Simulation summary

L10 FePd (P4/mmm); MACE-MPA-0 (machine-learned potential) (remark: without LO-TO splitting); ω_max(Γ): 208 cm⁻¹
WRe2S3Se3, isolated sheet, strained -2% along both in-plane axes; HSE06@PBE (remark: doubtful); conduction band minimum below the vacuum level: 4.06 eV
In2AsSb (P3m1), at 3 GPa; optB88-vdW; frequency of the lowest Γ-point optical mode (negative values denote imaginary frequencies): 21.05 cm⁻¹
AuFeMn2O6 (R3); r2SCAN meta-GGA (remark: doubtful: it includes the strain energy of another functional's geometry); formation energy: -1.43 eV/atom
HfZr2N3 (I4/mmm), -0.8% uniaxial strain along [001]; DFT (PBEsol); unit-cell parameter a: 3.210 angstrom; lattice constant c: 13.49 angstrom; density: 9.624 g/cm3; mean nearest-neighbour distance: 2.232 angstrom; min. Hf–1NN distance: 2.195 angstrom; longest Hf–neighbour distance in the first coordination sphere: 2.270 angstrom
CdZn3SO3 (Pm); PET-OMat-S (machine-learned potential); frequency of the lowest Γ-point optical mode (negative values denote imaginary frequencies): 41.21 cm⁻¹
PbSiGe2 (P3m1, trigonal); DFT (PBE) (remark: without LO-TO splitting); ω_max(Γ): 347 cm⁻¹
TiTaCu6 (Pmm2); PET-MAD-S 1.6 (machine-learned potential); G_Hill: 56.32 GPa; modulus of elasticity (Hill average): 150.8 GPa; Voigt-Reuss-Hill Poisson ratio ν_VRH: 0.339; aggregate compressional wave velocity VP: 4.836 km s⁻¹; transverse acoustic velocity vT in polycrystalline form: 2.388 km s⁻¹; θD from the mean sound velocity: 341.0 K
SiGe (I-4m2, tetragonal), (001) plane strained biaxially by -0.8%; Tersoff (force field); frequency of the lowest Γ-point optical mode (negative values denote imaginary frequencies): 145.7 cm⁻¹
MgGeO2 (P4mm, tetragonal); LAK (remark: doubtful: it includes the strain energy of another functional's geometry); formation energy: -1.83 eV/atom
MgFeO2 (P4/mmm); DFT (PBEsol) (remark: doubtful: it includes the strain energy of another functional's geometry); formation energy: -1.62 eV/atom
Ga7AlP3As5 (Cm), -1.5% uniaxial strain along [001]; GFN1-xTB (tight binding); E_strained − E_unstrained: 1.411 meV/atom; uniaxial stress σ (positive in tension): -1.316 GPa
NdAuPb (P-3m1, trigonal); DFT (PBEsol); V/N: 26.8 A^3/atom
TiO2 (Pnma, orthorhombic); r2SCAN meta-GGA; frequency of the lowest Γ-point optical mode (negative values denote imaginary frequencies): 41.10 cm⁻¹; mean electronic dielectric constant ε∞: 4.009; orientationally averaged refractive index in the long-wavelength limit: 2.002; vs measured: TiO2 (phase not stated): refractive index = 2.7 (at 632 nm, 298 K); TiO2 (rutile, P42/mnm): electronic permittivity = 7.3 (square of refractive index)
Sn3C2Ge (I-4m2, tetragonal), uniaxial strain ∥ [110]: +2%; PBE+D3(BJ); E_strained − E_unstrained: 2.307 meV/atom; uniaxial stress σ (positive in tension): 2.027 GPa
HfGe2SiO8 (P3, trigonal), (0001) plane strained biaxially by +2.4%; DFT (PBE); effective mass of electrons: 0.73 m_e